Calculated properties

a single Mo adatom on bare bixbyite In2O3(111), including any reaction with the surface | HSE06+D3(BJ)//r2SCAN+rVV10 (remark: the same calculation in r2SCAN+rVV10 missed its lab check; it reacts with the surface, and a lower structure may well be missing) | energy gain on adsorption of an isolated atom, E(slab) + E(free atom) − E(adatom/slab): 3.78 eV
NH2 adsorbed on Rh(111) precovered with 1.9 acac per nm², 1.57 nm² cell, acac: acetylacetonate | r2SCAN+rVV10//rev-vdW-DF2 (remark: the same calculation in rev-vdW-DF2 missed its lab check on clean surfaces; the slab's lower magnetic state isn't used) | formation energy relative to NH3(g) and H2(g): -0.61 eV
otherwise clean buckled-dimer Ge(100)-p(2×2) slab with adsorbed atomic S, areal density of adsorbates: 0.78 nm⁻² | r2SCAN+rVV10 | shortest S(adsorbate)-Ge(surface) bond length: 2.25 angstrom
SiO2 on Si(001) (model 2), O atom (bonded to 2 Si at 1.61 to 1.62 Å with an angle of 170°; 2.3 Å from the defect's centre; 2.1 Å into the amorphous SiO2 from the interface) at an O vacancy (charge 0; 0.2 Å into the amorphous SiO2 from the interface) in a stack | HSE06 ΔSCF (remark: atoms' shifts narrowly missed their lab check; one small model of the interface) | O 1s CLS vs. mean BE inside defect-free a-SiO2: -0.48 eV
clean Al(110) surface after uptake of 6.7 H atoms/nm², surface unit cell of 0.90 nm² | r2SCAN+rVV10 (remark: a rebuilt layer, which a real surface needn't reach; from a provisional projection) | average ICOHP of the H-Al bonds for added H coordinated to 2 Al: -3.21 eV | mean ICOBI per H–Al bond, added H with 2 Al neighbours: 0.41
gas-phase dissociative ionization e⁻ + PhOMe → Ph⁺ + OCH3 + 2 e⁻, parent molecule: anisole | CCSD(T)//ωB97X-D3(BJ) | 0 K thermochemical limit for the reaction: 12.57 eV
corundum (aluminium oxide), Cl on the O site complexed with an O vacancy, charge 0, spin 1/2, about C1 symmetry, nucleus: O with 4 Al at 1.82 to 2.04 Å, 3.31 Å from the atom with the most spin | HSE06 | ¹⁷O A_iso: -48.8 MHz | ¹⁷O anisotropic HFCC A_aniso (A∥ = A_iso + 2A_aniso): -5.13 MHz | e²qQ/h for ¹⁷O: 2.79 MHz | nuclear quadrupole coupling asymmetry η: 0.40 | ∫(ρ↑ − ρ↓) dV over the atom's Voronoi cell: 0.043 electrons | local s-channel spin population (PAW-sphere projection): 0.005 electrons
bare amorphous InGaZnO4, surface In atom (bonded to 4 O, and to Cl of the adsorbate; 1.2 Å below the adsorbate-free surface's top heavy atom) beside intact adsorbed HfCl4, coverage 0.86 per nm² | HSE06 ΔSCF on r2SCAN+rVV10 geometries (remark: its lab check passed, but had no case like this; one small patch, and a learned potential made the glass) | In 3d5/2 binding energy shift relative to the substrate peak: 0.27 eV